Computed values

Calculations on one impact of a neutral 15 eV Ar atom on monoclinic-phase HfO2(-111) without adsorbates (target at 0 K, bombarded at normal incidence, line of incidence 0.80 Å from O (1.2 Å below the surface) and 1.59 Å from Hf (1.2 Å below), depth zero at the highest host atom, negative on the vacuum side) with r2SCAN molecular dynamics (remark: the total energy wasn't well conserved; one trajectory, not a mean) yield a kinetic energy of the projectile (at 53.2 fs) of 1.51 eV, a kinetic energy of the projectile (at 75.5 fs) of 1.56 eV, a kinetic energy of the projectile (at 114.5 fs) of 2.74 eV, a kinetic energy of the projectile (at 132.5 fs) of 2.92 eV, a kinetic energy of the projectile (at 150.5 fs) of 2.93 eV and a kinetic energy of the projectile (at 186 fs) of 2.91 eV. Calculations on interstitial Li in α-Ga2O3 (R-3c) (charge +1, no free-carrier scattering, 1e20 defects/cm³) with HSE06 (partly with r2SCAN force constants) + T-matrix and Boltzmann transport (remark: the same calculation in r2SCAN missed its lab check on dopants that give free carriers; the defect's scattering is probably a little low) yield a mean phonon-defect scattering rate (1.5 THz) of 0.63 ns⁻¹, a mean phonon-defect scattering rate (2 THz) of 2.0 ns⁻¹, a mean phonon-defect scattering rate (3 THz) of 18 ns⁻¹, a mean phonon-defect scattering rate (4 THz) of 63 ns⁻¹, a mean phonon-defect scattering rate (6 THz) of 57 ns⁻¹ and a mean phonon-defect scattering rate (8 THz) of 100 ns⁻¹.